First-principles data

formula  symmetry  case  method  remark  result
InAl4Sb5  Imm2  -  PET-OMat-S (machine-learned potential)  -  lowest zone-center optical phonon frequency (negative if imaginary) 40.93 1/cm
K₂WBr₃Cl₃  Fmm2  -  LAK  doubtful  density of states within about 0.4 eV of the Fermi energy 0.722 states/eV per atom
GeSb₂Se₂Te₂  R3m  Se_{Sb} (q = 0) center (next to 3 Sb and 3 Se), 28-atom cell, μ_i = μ_i(pure element)  rev-vdW-DF2  -  defect formation energy 0.2 eV
TlBi2  P6/mmm  Ge substituting for Tl, 1 in 12  DFT-PBE  doubtful  density of states within about 0.4 eV of the Fermi energy 0.464 states/eV per atom
Si₃C  -  (112̄0) thin film, approximately 8 Å thick, with Ge on the outermost Si sites  DFT-PBEsol  -  density of states within about 0.2 eV of the Fermi energy 0.272 states/eV per atom
aluminium arsenide  -  (110) thin film, approximately 14 Å thick, with Sb on the outermost As sites  DFT-PBE  -  ionization potential 4.5 eV
elemental silicon  -  (001) surface, 9.5 Å film with H-terminated surfaces  DFT-PBEsol  -  slab thickness between the outermost non-H nuclei 8.089 Å; minimum interatomic distance excluding H atoms 2.338 Å
In3Sr  P63/mmc  (0001) surface, 7.5 Å film  WC  doubtful  density of states within about 0.2 eV of the Fermi energy 0.518 states/eV per atom
RhNiAs  P4/nmm  (100) surface, 5.3 Å slab  DFT-PBEsol  -  surface energy 1.8 J m⁻²
In₂GaAlN₄  I4̄  Cd_{Ga} center, 1 in every 4 substituted  mBJ  doubtful  total spin magnetic moment of the cell 1 μ_B
IrAsI  P3m1  2D sheet, 4L  PBE+D3(BJ)  -  mean distance to the closest neighbouring atom 2.560 Å; mean spacing of neighbouring layers 5.380 Å
SnPtSSe₃  Pm  2D sheet, number of layers: 1  PBE+D3(BJ)  -  cleaving energy 0.5 J m⁻²
InAl₂GaAs₃Sb  Cm  (010) surface, 8.3 Å slab  DFT (r2SCAN)  -  theoretical min. direct gap 1.699 eV
AlGa3P4  P-43m  -  PBEsol+D3(BJ)  -  excess enthalpy over a mechanical mixture of F4̄3m GaP and F4̄3m AlP 2.307 meV per atom
WSiC2  R3m  neutral Si-on-C antisite (4-fold site), 28-atom cell  DFT (r2SCAN)  -  density of states within about 0.4 eV of the Fermi energy 0.412 states/eV per atom
GaAl3Sb2As2  Amm2  -  optB88-vdW  doubtful: it includes the strain energy of another functional's geometry  ΔH_f -0.4 eV per atom